An O atom (bonded to 2 In and 1 Ga; to 2 In and 2 Ga without the defect; 2.63 Å from the defect) at an O vacancy (charge +2; the missing O was bonded to 3 Ga; nearest metals Ga at 1.6 Å, Ga at 2.0 Å, Ga at 2.1 Å, In at 2.9 Å and Ga at 3.6 Å) in amorphous In-Ga-O with In:Ga = 1:5 was studied in r²SCAN (remark: such values missed their lab check; a learned potential made the glass), where its C_Q (e²qQ/h) of ¹⁷O equals 3.40 MHz and its asymmetry parameter of the nuclear quadrupole interaction equals 0.39.
Within HSE06 on r2SCAN geometries, an O atom (of a hydroxyl; neighbours Zn at 2.25 Å (which has 4 O), In at 2.25 Å (4 O), In at 2.40 Å (6 O); H at 0.973 Å; 0.97 Å from the defect) at interstitial H (charge -1; as a hydroxyl; nearest metals Zn at 2.5 Å, Zn at 2.7 Å, In at 2.8 Å, In at 2.8 Å and In at 2.9 Å) in amorphous In-Zn-O with In:Zn = 5:1 (remark: such values missed their lab check; a learned potential made the glass; it may ionize in a larger cell; metals trap two of the electrons, and in HSE06 such forms are almost never as stable as charge +1) is found to have a C_Q (e²qQ/h) of ¹⁷O of -6.46 MHz and an asymmetry parameter of the nuclear quadrupole interaction of 0.12.